Calculated properties

crystal & method & remark & result \\
\hline
one Ne atom on free-standing graphene with a four-atom hole (one C and its three neighbours) & transition-state theory on RPBE-D3(0) on r2SCAN+rVV10 geometries & not checked against measurements; rough, by a factor of ten or more; no tunnelling & common logarithm of the passage rate in s⁻¹ through one opening from gas at 1 bar and 25 °C -27.8; common logarithm of the passage rate in s⁻¹ through one opening from gas at 1 bar and 400 °C -8.9 \\
isolated B atom on free-standing pristine single-layer 1H-WS2 & transition-state theory on r2SCAN+rVV10 & not checked against measurements; bonds of the sheet break open; only between two bound sites, not for getting free; rough, by a factor of ten or more; no tunnelling & lg(k_cross/s⁻¹) for the barrier through the sheet (from the landing site, 25 °C) 4.9; log10 ν₀ for crossing through the sheet from the landing site, 25 °C (ν₀ in s⁻¹) 13.2; lg(k_cross/s⁻¹) for the barrier through the sheet (from the landing site, 400 °C) 9.4; log10 ν₀ for crossing through the sheet from the landing site, 400 °C (ν₀ in s⁻¹) 13.1 \\
one Ar atom on free-standing graphene with a Stone-Wales defect & transition-state theory on RPBE-D3(0) on r2SCAN+rVV10 geometries & not checked against measurements; bonds of the sheet break open; rough, by a factor of ten or more; no tunnelling & common logarithm of the passage rate in s⁻¹ through one opening from gas at 1 bar and 25 °C -232.3; common logarithm of the passage rate in s⁻¹ through one opening from gas at 1 bar and 400 °C -99.8 \\
one C guest atom on free-standing monolayer 1H-WS2 with a top-and-bottom pair of V_S (closest possible) & transition-state theory on rev-vdW-DF2 on r2SCAN+rVV10 geometries & not checked against measurements; bonds of the sheet break open; only between two bound sites, not for getting free; leaving the opening costs more; rough, by a factor of ten or more; no tunnelling & lg(k_cross/s⁻¹) for the barrier through the sheet (from the landing site, 25 °C) 3.5; lg(k_cross/s⁻¹) for the barrier through the sheet (from the landing site, 400 °C) 8.8 \\